DFT-r2SCAN predicts that a (11-20) thin film of CoCu2Al (t ≈ 8 Å, outermost Al atoms replaced with Ti) (remark: doubtful) has an electron work function of 3.59 eV.
AM05 predicts that a (101)-oriented tetragonal W4Rh5Zn surface (space group P4/mmm) (8.2 Å thin film) has an electron work function of 4.00 eV.
DFT-PBEsol gives a (10-10)-oriented hexagonal UCuGa surface (space group P6_3/mmc) (11.9 Å thin film) an electron work function of 4.62 eV.
DFT-PBEsol predicts that a (11-20)-oriented rhombohedral LaPd2Ga surface (space group R-3m) (6.6 Å thin film) has an electron work function of 3.62 eV.
DFT-r2SCAN predicts that a (101)-oriented tetragonal TaNb4Ru5 surface (space group P4/m) (11.2 Å thin film) has an electron work function of 3.84 eV.
DFT-HSE06 gives a (110)-oriented tetragonal Sc4RhGa3 surface (space group P4/mmm) (11.6 Å thin film) an electron work function of 4.01 eV.
r2SCAN+D3(BJ) predicts that the (11-20) surface of MgV4AlC2 (space group P-6m2) (7.3 Å film) has an electron work function of 3.64 eV.
SCAN+rVV10 predicts that the (110) surface of Hf2Zn2Ga (space group Cmmm) (8.0 Å film) has an electron work function of 3.87 eV.
rMS-RPBEl gives a (001) thin film of NbIr (t ≈ 10 Å, outermost Nb atoms replaced with Ta) an electron work function of 4.07 eV.
DFT-r2SCAN gives a (0001) thin film of Sc3Zr (t ≈ 8 Å, outermost Sc atoms replaced with Y) an electron work function of 3.70 eV.
DFT-r2SCAN gives a (001)-oriented monoclinic Ti2VC2 surface (space group C2/m) (22.1 Å thin film) an electron work function of 2.91 eV.
TM predicts that the (110) surface of Y2Pd2Cu3 (space group C2/m) (7.7 Å film) has an electron work function of 3.29 eV.
HSEsol gives a (110)-oriented tetragonal Rh4NiIn5 surface (space group P4/mmm) (4.4 Å thin film) an electron work function of 4.54 eV.
DFT-PBEsol predicts that a (110)-oriented tetragonal Ca4YSe5 surface (space group I4/m) (13.0 Å thin film) has an electron work function of 2.32 eV.
r2SCAN+D3(BJ) predicts that a (110)-oriented tetragonal Ta3In surface (space group P4/mmm) (4.8 Å thin film) has an electron work function of 4.81 eV.
HSEsol+SOC gives the (110) surface of Ti2NbRh3 (space group P4/mmm) (8.2 Å film) an electron work function of 4.32 eV.